DFT results

We ran r2SCAN+rVV10 on rutile TiO2 with 2 Al for Ti and 1 O vacancy in 24 formula units (lowest arrangement found, stress-free) (remark: not checked against measurements) and found that its energy relative to 0.917 rutile TiO2 + 0.042 corundum Al2O3 is 80.0 meV per formula unit.